DFT results

formula	symmetry	case	theory	remark	result	expt.
Fe2CoPd3(110) surface	P4/mmm, no. 123	3.7 Å film	BLYP+SOC	-	DOS within ~0.2 eV of EF 1.201 states/eV per atom; largest local magnetic moment (spin contribution) 3.064 Bohr magnetons; max. abs. orbital moment on a single atom 0.150 Bohr magnetons	-
LaScO3 (lanthanum scandate)	P-6m2, no. 187	(11-20) surface, 8.9 Å film	r2SCAN	-	surface energy γ 1.76 J m-2	-
BaAg3Sb2	C2/m, no. 12	-	PBEsol	-	bulk modulus B 57 GPa	-
SiO2 (silicon dioxide)	I-42d, no. 122	lithium replacing silicon (Li_{Si}), 25% Li	HSE06	-	theoretical maximum gap around the Fermi energy 3.519 eV; theoretical energy of the lowest unoccupied state relative to the highest occupied state 0.000 eV; net spin magnetic moment per cell 3 Bohr magnetons; largest local magnetic moment (spin contribution) 0.615 Bohr magnetons	undoped SiO2 (phase not stated): band gap = 9.0 eV (indirect)
Sr4Ti3O10	I4/mmm, no. 139	gallium replacing titanium (Ga_{Ti}) (site 2 of 2), 16.7% Ga	r2SCAN	-	a-axis lattice constant 3.903 Å; cell length c 28.18 Å; average bond length at the dopant site (6 nearest neighbors) 1.983 Å; ΔV/V (per-atom volumes) 0.060 %	-
PdCu2Sn2	P-6m2, no. 187	-	r2SCAN	-	a-axis lattice constant 4.437 Å; cell length c 5.273 Å; ρ 8.697 g/cm^3; mean NN distance 2.563 Å; shortest interatomic distance d_min 2.527 Å	-
W2Co3Pt4	C2/m	(110) surface, 10.3 Å film	HSEsol	-	net spin moment 0.54 μB per atom	-
Ti2IrCo2PtAl2	P-4m2, no. 115	-	r2SCAN	-	a-axis lattice constant 4.264 Å; cell length c 6.035 Å; ρ 9.910 g/cm^3; mean NN distance 2.603 Å; average distance between Pt and its 8 nearest neighbours 2.624 Å	-
Pb4CdS5	Immm	-	PBEsol	-	theoretical maximum gap around the Fermi energy 0.442 eV; theoretical energy of the lowest unoccupied state relative to the highest occupied state 0.442 eV	-
CuGa2Te4	I-42m, no. 121	neutral gallium-on-tellurium antisite (Ga_{Te}), 35-atom cell, from the pure elements	N12	doubtful: it includes the strain energy of another functional's geometry	formation energy 0.94 eV	-
VGaO3(010) surface	Cmcm, no. 63	12.1 Å film	PBEsol	not the ground state	WF 3.41 eV	-
wadsleyite (Mg2SiO4)	Imma	Pt substituting for Si, 1 in 8	r2SCAN	-	net spin magnetic moment per cell 2 Bohr magnetons; largest local magnetic moment (spin contribution) 0.816 Bohr magnetons	-
InGaAl4SbAs5	Cm, no. 8	-	PBEsol	-	average electron effective mass 0.06 m_0	-
Zr4V2C3N3	P3m1, no. 156	-	AM05	-	DOS within ~0.4 eV of EF 0.480 states/eV per atom; spin polarization ratio near the Fermi energy 16.59 %; largest local magnetic moment (spin contribution) 0.802 Bohr magnetons	-
BaCaSb(100) surface	P4/nmm, no. 129	12.3 Å film	HSE06	-	DOS within ~0.2 eV of EF 0.795 states/eV per atom	-
K2W2O7 (potassium ditungstate)	P21/c, no. 14	(010) surface, 6.9 Å film	BEEF-vdW	-	electron affinity χ 3.12 eV	-
LaAuCu4	F-43m	Ag substituting for Au, 1 in 4	HSE06	-	substitutional energy 0.67 eV	-
Ge7Si5	Pm	neutral Si-on-Ge antisite (site 7 of 7), 24-atom cell, Si-rich	MACE-MPA-0 (machine-learned potential)	-	formation energy 0.00 eV	-
Al6PAsSb4	P1, no. 1	tin replacing aluminum (Sn_{Al}) (site 6 of 6), 1 in 24	HSE06	-	theoretical maximum gap around the Fermi energy 1.107 eV; theoretical energy of the lowest unoccupied state relative to the highest occupied state 0.000 eV	-
Cr5B2Ge	I4/mcm, no. 140	neutral boron vacancy (V_{B}), 32-atom cell	HSEsol	-	DOS within ~0.4 eV of EF 0.613 states/eV per atom	-
Sc2SbS(10-10) surface	R-3m, no. 166	9.9 Å film	HSE06	-	DOS within ~0.2 eV of EF 0.433 states/eV per atom	-
Zr4C2SbS	P-6m2, no. 187	-	SG4	-	DOS within ~0.2 eV of EF 0.364 states/eV per atom	-
Rb2NaHgF6	I4/m	Ba substituting for Rb, 1 in 6	PBEsol	-	a-axis lattice constant 6.255 Å; cell length c 8.730 Å; average bond length at the dopant site (12 nearest neighbors) 2.996 Å; ΔV/V (per-atom volumes) 0.499 %	-
Ba4O3	P-43m, no. 215	-	r2SCAN	-	bulk modulus B 34 GPa	-
ZrMo2N3	P63/mcm	W substituting for Mo, 1 in 12	r2SCAN+D3(BJ)	-	DOS within ~0.4 eV of EF 0.440 states/eV per atom	-
TaNb3N4O4	Cm, no. 8	-	HSE06@PBE	-	theoretical energy gap 3.08 eV	-
Mg2GeSi2O8(001) surface	C2/m, no. 12	7.6 Å film	MS1	-	IP 6.93 eV	-
Sc5Sb4Bi	Immm, no. 71	-	HSE06	-	DOS within ~0.4 eV of EF 0.128 states/eV per atom	-
Na4InBr5(110) surface	I4/m, no. 87	13.5 Å film	HSE06	-	theoretical minimum direct energy gap 3.492 eV	-
La3N2S(11-20) surface	P-3m1, no. 164	5.7 Å film	HSE06	-	theoretical energy gap 0.00 eV	-
UBi2 (uranium dibismuthide)	P4/nmm, no. 129	magnesium replacing bismuth (Mg_{Bi}) (5-fold site), 25% Mg	PBEsol+SOC	not the ground state	DOS within ~0.4 eV of EF 2.133 states/eV per atom; net spin magnetic moment per cell 4.809 Bohr magnetons; largest local magnetic moment (spin contribution) 2.196 Bohr magnetons; max. abs. orbital moment on a single atom 3.568 Bohr magnetons	-
RuO2 (ruthenium oxide)	Pa-3, no. 205	lutetium replacing ruthenium (Lu_{Ru}), 1 in 8	rev-vdW-DF2	-	DOS within ~0.4 eV of EF 0.621 states/eV per atom	-